First-principles data

[DFT-r2SCAN] orthorhombic Au2Al intermetallic in Cmc2_1: heat of formation = -0.32 eV per atom [measured: Au2Al (γ): formation enthalpy = -104.7 kJ/mol]
[r²SCAN+rVV10] monoclinic palladium tin sulfide (PdSnS3) in C2/m: heat of formation = -0.41 eV per atom
[DFT-r2SCAN] trigonal BaSrZn2In2 intermetallic in P-3m1: heat of formation = -0.43 eV per atom
[r²SCAN+U] orthorhombic cesium magnesium uranium fluoride (CsMgUF6) in Imma: heat of formation = -3.69 eV per atom
[r²SCAN+rVV10] hexagonal barium gallium antimonide (Ba6GaSb2) in P-62m: heat of formation = -0.84 eV per atom
[r²SCAN+rVV10] BaAg2SiTe3Se in P1: heat of formation = -0.68 eV per atom
[r²SCAN+U] orthorhombic AgCo(SeO3)2 in Pna2_1: heat of formation = -0.89 eV per atom
[DFT-r2SCAN] Ta3NiRu2 in Cmmm: heat of formation = -0.30 eV per atom
[DFT-r2SCAN] orthorhombic Y2Fe2In intermetallic in Cmmm: heat of formation = -0.15 eV per atom
[DFT-r2SCAN] Cu6TiNbSe8 in P-42m: heat of formation = -0.62 eV per atom
[r²SCAN+U+rVV10] trigonal rubidium nickel chromium chloride (RbNiCrCl6) in P312: heat of formation = -1.48 eV per atom
[DFT-r2SCAN] orthorhombic Ti4Mo3Rh intermetallic in Pmmm: heat of formation = -0.28 eV per atom